DFT results

Calculations on interstitial B in Ni4GaGe in Cmcm with r2SCAN meta-GGA yield a B–host binding energy for a single guest atom of -0.33 eV, a relaxation volume of one B interstitial of 5.4 Å³ and a ΔM_tot of the cell on adding one B atom of 0.00 Bohr magnetons.

Calculations on interstitial boron in L10 CoPt with r2SCAN meta-GGA yield a B–host binding energy for a single guest atom of -0.25 eV, a relaxation volume of one B interstitial of 7.0 Å³ and a ΔM_tot of the cell on adding one B atom of -1.03 Bohr magnetons.